Calculated properties

At the rev-vdW-DF2 level, CH₂C(O)CHCO on Pt(111) (remark: this method missed its lab check) shows a formation energy (gas-phase references: CH₄, H₂O, H₂) of 4.74 eV.
According to rev-vdW-DF2, the reaction Ni(dmap)2* → Ni(dmap)* + dmap* on Ni/Si-terminated NiSi(111) precovered with 3.9 I per nm² (1.54 nm² cell, dmap: 1-dimethylamino-2-propoxide) (remark: this method missed its lab check on clean surfaces' barriers; the clean surface was searched harder than the layer) has a difference in gas-referenced transition-state energy between the covered and clean surfaces (covered − clean) of 1.01 eV.
According to PBEsol, Hf₀.₂₅Zr₀.₇₅O₂:Si (Pca2₁, Si on 6.25% of cation sites) (mechanically free, single SQS configuration Zr₂₃Hf₇Si₂O₆₄, uniform polarization flip, spacer layers turn polar and polar layers turn into spacers) (remark: the same calculation in r2SCAN+rVV10 missed its lab check; a more distorted form of the stress-free polar phase is lower; real films switch at far lower fields) has a forward-switching intrinsic E_c, from the steepest gradient of the energy–polarization path of 7.1 MV/cm and a theoretical intrinsic coercivity from the steepest slope of the polarization-reversal path, backward of 11.8 MV/cm.
At the binary-encounter-Bethe (BEB) theory on G0W0 levels//ωB97X-D3(BJ) level, gaseous Mn(EtCp)(OH) (name: (ethylcyclopentadienyl)(hydroxo)manganese) (remark: not checked against measurements) shows a σ_ion (total, electron impact, 8 eV) of 0.0162 Å², a σ_ion (total, electron impact, 10 eV) of 0.514 Å², a σ_ion (total, electron impact, 12 eV) of 1.40 Å², a σ_ion (total, electron impact, 15 eV) of 3.73 Å², a σ_ion (total, electron impact, 20 eV) of 8.53 Å² and a σ_ion (total, electron impact, 30 eV) of 15.6 Å².
At the harmonic transition-state theory on rev-vdW-DF2 level, the reaction Ni(CH2CHCH2)(Cp)* → Ni(cyclo[CCHCHCHCH])(CH2CHCH2)* + H* on Si-terminated NiSi2(111) precovered with 5.2 CH2CHCH2 per nm² (1.15 nm² cell) (remark: this method missed its lab check on clean surfaces' barriers; the layer has a lower arrangement that the search missed; the saddle has no imaginary mode on a rigid slab; the surface itself rearranges; counts from the reactant's rearranged layer; the search may have missed a lower arrangement of the layer; a lower path may have been missed; may be too fast, as any rise to the separated fragments isn't counted) shows a log10 of the unblocked reaction probability per gas-surface encounter at 300 °C (no blocking by the layer) of -22.5.
According to r2SCAN, NbN in Fm-3m (under a constant hydrostatic pressure of 4 GPa, in tension along [100], other stresses relaxed, stress and strain counted from the hydrostatic state) (remark: in r2SCAN the structure is unstable, or nearly so, even before it's strained) has a length of the most stretched Nb–N bond at 0% tensile strain of 2.197 Å, a length of the most stretched Nb–N bond at 1% tensile strain of 2.219 Å, a length of the most stretched Nb–N bond at 2.5% tensile strain of 2.252 Å, a length of the most stretched Nb–N bond at 5% tensile strain of 2.307 Å, a length of the most stretched Nb–N bond at 7.5% tensile strain of 2.362 Å and a length of the most stretched Nb–N bond at 10% tensile strain of 2.416 Å.
According to PBEsol on r2SCAN geometries, one impact of a neutral 50 eV Ar atom on reconstructed β-Si₃N₄(0001) surface, free of adsorbates (incidence along the surface normal, lateral distance 0.67 Å to the N atom 0.5 Å below the top and 1.64 Å to the Si atom 0.9 Å below the top, slab temperature 0 K) (remark: not checked against measurements; one trajectory, not a mean) has an energy of the relaxed post-impact slab and all outgoing species at rest, relative to the initial slab plus the isolated projectile of 4.41 eV.
According to HSE06, phosphorus substituting for selenium in 2H-WSe₂ (2H polytype, at the measured lattice, charge 0, C3v symmetry, local vibrational mode: the highest of 2, 2-fold degenerate) has an ω_harm of 367 1/cm.
According to r2SCAN, substitutional Au on the W site in amorphous W₆₄B₂₀N₁₆ (mean across local environments, one per site) (remark: not checked against measurements; a learned potential made the glass; only 2 sites gave a value; sites were chosen for an easy hop of the host's atom) has a binding energy to a neighboring W vacancy (positive = attractive) of 0.66 eV, a migration barrier into a neighboring W vacancy of 0.34 eV and a vacancy-hop activation energy relative to W self-diffusion (migration barrier difference minus binding energy) of -1.12 eV.
According to r2SCAN+rVV10//rev-vdW-DF2, the reaction dmbd* → CH3C(CH)C(CH2)CH3* + H* on Al/Ru-terminated RuAl(110) (dmbd: 2,3-dimethylbutadiene) (remark: not checked against measurements; the slab's lower magnetic state isn't used) has a ΔE_rxn (species adsorbed separately) of -0.32 eV.
According to r2SCAN+rVV10, the etch step (*N)(*O)2SiF + HF(g) + NH3(g) → (*N)(*O)SiF2 + *OH + NH3(g) (HF breaking the Si-O back bond, with NH3 as the proton's relay) on a-Si₂N₂O slab carrying 1.7 NH₂, 3.4 OH and 3.4 NH per nm² of surface (initial d(Si–F) = 1.59 Å, d(Si–O) = 1.62 and 1.62 Å, d(Si–N) = 1.70 Å at the reacting Si, cleaved bond 1.62 Å, cell area 1.18 nm²) (remark: one patch of a glass that a learned potential made; one site of one small amorphous model; the saddle covers only a later part of the step; the surface is metastable, as it has a lower form; so low a frequency is only rough) has a lower bound on the wavenumber of the unstable (imaginary) mode at the TS of 128 1/cm.
According to r2SCAN, boron substituting for magnesium next to titanium substituting for magnesium in MgO (global-minimum configuration found for each charge state) (remark: the supercell may bias an open shell's anisotropy; not checked against measurements) has a (dE_f/dε_∥)_min over orientations, (001) biaxial strain, tension positive, q = +1, E_F = E_VBM of -102 meV/%, a maximum dE_f/dε over defect orientations for biaxial tensile strain in the (001) plane, q = +1, E_F at the VBM of -85 meV/%, a minimum ∂E_form/∂ε over orientations, uniaxial tension along [110] with lateral relaxation, charge state +1, Fermi level at E_v of -74 meV/% and a strain coefficient of the formation energy (tension positive) for uniaxial loading along [110] with free lateral relaxation, most positive over orientations, charge +1, Fermi level at E_V of -7 meV/%.
According to rev-vdW-DF2 on r2SCAN+rVV10 geometries, the reaction Si-O + HBr → Si-Br + H-O of one molecule with one Si-O bond in amorphous organosilicate dielectric (SiCOH) averaging 0.33 methyl groups per silicon atom (simulated as Si₃₀C₁₀O₅₅H₃₀) (bond with the minimum transition-state energy among those sampled) (remark: barely checked against measurements; the glass is a bond-switching model; probably about 0.2 eV too low, to judge by coupled cluster on molecules; the attacked bond doesn't fully break) has an activation barrier ΔE‡ referenced to the molecule's most stable precursor state at the bond of 1.16 eV.
According to r2SCAN, cleavage fracture on (111) planes in BAs in #216 (cleavage between adjacent B and As planes spaced 2.07 Å apart) (remark: on a k-mesh that may miss the band edges) has a calculated E_g with the two halves rigidly pulled apart by 0.15 Å of 1.37 eV, a calculated E_g with the two halves rigidly pulled apart by 0.3 Å of 1.34 eV, a calculated E_g with the two halves rigidly pulled apart by 0.45 Å of 1.28 eV, a calculated E_g with the two halves rigidly pulled apart by 0.54 Å of 1.24 eV, a calculated E_g with the two halves rigidly pulled apart by 0.6 Å of 1.18 eV and a calculated E_g with the two halves rigidly pulled apart by 0.8 Å of 0.95 eV.
According to LAK on r2SCAN geometries, a Ga atom (neighbours O at 1.84, 1.85 and 1.93 Å; H at 1.57 Å; nearest metal In at 2.98 Å; 1.57 Å from the defect) at an O vacancy holding one H (charge +1; as H on metal; the missing O was bonded to 1 In and 2 Ga; nearest metals Ga at 1.7 Å, Ga at 2.1 Å, In at 2.5 Å, Ga at 3.0 Å and Zn at 3.6 Å) in amorphous indium gallium zinc oxide with an atomic ratio of In:Ga:Zn = 3:2:1 (remark: such values missed their lab check; a learned potential made the glass) has a ⁷¹Ga quadrupolar coupling constant C_Q of 24.4 MHz and an asymmetry parameter η of the electric field gradient tensor of 0.15.
According to transition-state theory on r2SCAN+rVV10, an individual Zr atom on the (100) surface of Ag (remark: this method missed its lab check on barriers; the prefactor is assumed, and may be tenfold off) has a rate constant k_ex(25 °C) per path for exchange with a surface atom of 130000 s⁻¹, a rate constant k_ex(100 °C) per path for exchange with a surface atom of 4e+06 s⁻¹, a rate constant k_ex(250 °C) per path for exchange with a surface atom of 2e+08 s⁻¹ and a rate constant k_ex(400 °C) per path for exchange with a surface atom of 1.7e+09 s⁻¹.
At the r2SCAN+rVV10 level, the band of the symmetric N-C stretch of CH3 bonded to N (one mode per cell) at the reacting site after the step SiMe3(NMe2) → SiMe3* + NMe2* on adsorbate-free InP(110) (1.5 nm² surface cell) (remark: not checked against measurements; the product may have lower forms) shows an integrated IR absorption intensity per cell, polarised along the surface normal of 15 km/mol.
According to HSE06 on r2SCAN geometries, an O atom (bonded to 2 Ga and 1 Zn; 1.62 Å from the defect) at interstitial H (charge +1; as a hydroxyl; nearest metals Ga at 2.4 Å, Ga at 2.4 Å, Ga at 2.6 Å, Zn at 2.7 Å and Zn at 3.1 Å) in amorphous Ga-Zn oxide (Ga:Zn = 5:1) (remark: such values missed their lab check; a learned potential made the glass) has a ¹⁷O quadrupole coupling constant (C_Q) of 3.65 MHz.
According to PBE0-D3(BJ)/SMD//B3LYP-D4, the aqueous cleavage of the Si-O bond of Si(NH2)2(OH)-OSiH3 (a cluster model of silicon oxynitride) by HF2⁻ with NH4⁺ (3 further explicit waters, etchant at 1 mol/L, its parts already together, associative path) (remark: this method missed its lab check; probably overstates the barrier, as another protonated group would leave first) has a free energy of activation ΔG_act (25 °C, max. rise from reactants or any prior minimum) of 81.0 kJ/mol and a log10 of the pseudo-first-order Eyring rate constant per bond in s⁻¹ at 25 °C and 1 mol/L preassociated etchant of -1.4.
At the optB86b-vdW on r2SCAN geometries level, tungsten substituting for iridium in IrAl in #221 (remark: not checked against measurements; may not be converged with the cell's size) shows a W impurity formation energy, referenced to bulk W and bulk Ir of 1.94 eV.
According to r2SCAN with half a core hole, an O atom (neighbours Ga at 1.86 Å (which has 5 O), Ga at 1.87 Å (6 O), In at 2.15 Å (6 O)) in amorphous indium-gallium oxide (2:1 In:Ga) (defect-free quenched configuration #4, spectral broadening 1 eV, measured ZnO peak used as the energy calibration standard) (remark: such values missed their lab check; a learned potential made the glass) has an O K-edge onset energy (σ = 0.25 Mb) of 532.00 eV, a centroid energy of the O K-edge absorption spectrum between 528 and 548 eV of 539.43 eV, an O K-edge XANES peak energy (peak 1 of 2) of 534.5 eV and an O K-edge XAS peak position (peak 2 of 2) of 541.9 eV.
According to HSE06, silver substituting for zinc next to nitrogen substituting for oxygen in ZnO (charge 0, spin 1, about C1 symmetry, nucleus: N with 3 Zn at 1.97 to 2.08 Å and 1 Ag at 2.02 Å, part of the defect and with the most spin) (remark: the ground state is unsure) has an isotropic part of the nitrogen-14 hyperfine tensor of 16.7 MHz, a nitrogen-14 anisotropic hyperfine parameter (A∥ − a)/2 of -13.1 MHz, a ¹⁴N nuclear quadrupole coupling constant of -4.58 MHz, a η_Q of 0.17, a Voronoi spin population of the atom of 1.039 electrons and a s-orbital spin population in the atom's PAW sphere of 0.025 electrons.
According to r2SCAN+rVV10//rev-vdW-DF2, the elementary step Al(CH₃)₃* → Al(CH₃)₂* + CH₃* over the Al termination of Al₃Ta(110) in the presence of preadsorbed iodine (5.7 atoms/nm²) (supercell area of 1.4 nm²) (remark: the same calculation in rev-vdW-DF2 missed its lab check on clean surfaces' barriers; the layer rearranges into a higher form than its reference, and a lower one may exist; it may split as it lands; only an estimate, as no saddle converged) has a forward barrier E_a,fwd, referenced to the adsorbed reactant of 0.48 eV.
At the PBEsol on r2SCAN geometries level, vacancy-mediated migration of manganese in RuSi in #221 (substitutional on the Ru site, paired with V_Ru) (remark: not checked against measurements) shows an impurity–vacancy binding energy (positive if attractive) of -0.05 eV.